Calculated properties

With PBEsol, we obtain for the (11-20) rhombohedral Zr2Ni3Sn2 surface in R3m (film thickness 8.7 Å) an electronic density of states near the Fermi level (within about 0.2 eV) of 0.822 states/eV per atom.

Calculations on the (110) surface of Mg2Pd2In3 in C2/m (7.8 Å film) with PBEsol yield an electronic density of states near the Fermi level (within about 0.2 eV) of 0.412 states/eV per atom.

Calculations on the (010) orthorhombic Ir2NiCu2Al5 surface in Amm2 (film thickness 8.3 Å) with r2SCAN+rVV10 yield an electronic density of states near the Fermi level (within about 0.2 eV) of 0.323 states/eV per atom.

Calculations on tetragonal WPd3 in I4/mmm with r2SCAN yield an electronic density of states near the Fermi level (within about 0.2 eV) of 0.617 states/eV per atom and a mean Fermi velocity ⟨vF⟩ of 4.168 10⁵ m/s.

With optB86b-vdW, we obtain for the (101) tetragonal Cu2PSe4 surface in I-42m (film thickness 4.8 Å) an electronic density of states near the Fermi level (within about 0.2 eV) of 0.676 states/eV per atom.

With LDA, we obtain for the (110) surface of PdAuSn in I4mm (15.0 Å film) an electronic density of states near the Fermi level (within about 0.2 eV) of 0.336 states/eV per atom.

Calculations on the (010) orthorhombic InBi surface in Pmmn (film thickness 11.3 Å) with HISS+SOC (remark: doubtful) yield an electronic density of states near the Fermi level (within about 0.2 eV) of 0.427 states/eV per atom.

Calculations on rhombohedral ScCrAs2 in R-3m with PBEsol yield an electronic density of states near the Fermi level (within about 0.2 eV) of 0.218 states/eV per atom, a mean Fermi velocity ⟨vF⟩ of 5.930 10⁵ m/s, a spin polarisation near the Fermi level of -1.94 % and a max. atomic spin moment ms of 2.583 Bohr magnetons.

Calculations on the (101) tetragonal Ti4Ru5Ge surface in P4/mmm (film thickness 9.0 Å) with HISS yield an electronic density of states near the Fermi level (within about 0.2 eV) of 0.222 states/eV per atom.

Calculations on the (100) monoclinic Au4AgSn surface in C2/m (film thickness 9.6 Å) with mBEEF (remark: doubtful) yield an electronic density of states near the Fermi level (within about 0.2 eV) of 0.292 states/eV per atom.

Calculations on a (001)-oriented film of MnSi2 (with a thickness of about 15 Å) with WC yield an electronic density of states near the Fermi level (within about 0.2 eV) of 0.541 states/eV per atom, a spin polarisation near the Fermi level of 61.22 % and a max. atomic spin moment ms of 1.037 Bohr magnetons.

Calculations on the (110) cubic AgAuSn surface in F-43m (film thickness 6.8 Å) with PBEsol yield an electronic density of states near the Fermi level (within about 0.2 eV) of 0.465 states/eV per atom.

Calculations on the (100) orthorhombic TaMoSi surface in Pnma (film thickness 13.6 Å) with PBEsol yield an electronic density of states near the Fermi level (within about 0.2 eV) of 0.731 states/eV per atom.

With r2SCAN+rVV10, we obtain for the (110) orthorhombic MgRuIn2 surface in Cmcm (film thickness 9.7 Å) an electronic density of states near the Fermi level (within about 0.2 eV) of 0.610 states/eV per atom.

With optB86b-vdW, we obtain for a sheet of NbW2S3Te3 in Cm (2 layers) an electronic density of states near the Fermi level (within about 0.2 eV) of 0.433 states/eV per atom.

Calculations on the (11-20) rhombohedral Ti2CSb surface in R-3m (film thickness 6.4 Å) with rev-vdW-DF2 yield an electronic density of states near the Fermi level (within about 0.2 eV) of 0.665 states/eV per atom.

With PBEsol, we obtain for the (100) surface of TiRhPtAu in I-4m2 (11.9 Å film) an electronic density of states near the Fermi level (within about 0.2 eV) of 0.705 states/eV per atom.

With r2SCAN, we obtain for the (110) tetragonal Co2Ni3 surface in I4/mmm (film thickness 5.2 Å) an electronic density of states near the Fermi level (within about 0.2 eV) of 1.008 states/eV per atom, a spin polarisation near the Fermi level of -72.94 % and a max. atomic spin moment ms of 2.101 Bohr magnetons.

With r2SCAN, we obtain for the (101) surface of V5Cr4Ni in P4/mmm (8.5 Å film) an electronic density of states near the Fermi level (within about 0.2 eV) of 0.930 states/eV per atom.

With LDA, we obtain for the (110) tetragonal CoNi2Cu surface in P4/mmm (film thickness 7.0 Å) an electronic density of states near the Fermi level (within about 0.2 eV) of 1.139 states/eV per atom, a spin polarisation near the Fermi level of -62.96 % and a max. atomic spin moment ms of 1.802 Bohr magnetons.

With MS-B86bl, we obtain for a (010) film of Ti5TaCo6 (about 12 Å thick ({110} on the underlying cubic axes), with Pt for the outermost Co) an electronic density of states near the Fermi level (within about 0.2 eV) of 0.682 states/eV per atom, a spin polarisation near the Fermi level of 55.34 % and a max. atomic spin moment ms of 1.383 Bohr magnetons.

Calculations on the (100) surface of MnFe3Co2 in Cmmm (7.9 Å film) with r2SCAN+rVV10 yield an electronic density of states near the Fermi level (within about 0.2 eV) of 0.639 states/eV per atom, a spin polarisation near the Fermi level of -58.48 % and a max. atomic spin moment ms of 3.856 Bohr magnetons.

With optPBE-vdW, we obtain for tetragonal FeCo8 in I4/mmm an electronic density of states near the Fermi level (within about 0.2 eV) of 1.064 states/eV per atom, a spin polarisation near the Fermi level of -71.07 % and a max. atomic spin moment ms of 2.531 Bohr magnetons.

With LDA, we obtain for the (001) orthorhombic BaMg2Au surface in Cmcm (film thickness 16.8 Å) an electronic density of states near the Fermi level (within about 0.2 eV) of 0.604 states/eV per atom.